Formula & System & Method & Wiberg bond index (WBI) for the Ga-P bond to the departing group & Intrinsic atomic orbital partial charge on the central gallium atom [e] & Leaving-phosphorus IAO charge [e] & Wiberg index of the developing Ga···O bond \\
\hline
first activated complex formed as H$_3$PO$_4$ splits the gallium–phosphorus bond of Ga(OH)$_2$(H$_2$O)-PH$_2$ (a cluster mimicking GaP) in aqueous solution & 4 further explicit waters, etchant at 1 mol/L, a path on which the metal first binds the new group; at this point: Ga-O forms & ωB97M-V/SMD//B3LYP-D4 & 0.98 & 1.08 & -0.18 & 0.16 \\